With LDA, we obtain for SnTiS4 [#10] a density of states at the Fermi level of 0.183 states/eV per atom. Calculations on a two-dimensional crystal of SnSc2Te4 with r2SCAN yield an electron affinity of 4.52 eV.